Formula & Space group & Method & Result \\
\hline
Co2 Ni1 W1 & I4/mmm & vdW-DF2 & calculated E$_{gap}$ 0.00 eV \\
Br1 Cs2 Hf1 I5 & I4mm & PET-MAD-S 1.6 (machine-learned potential) & formation energy -1.70 eV per atom \\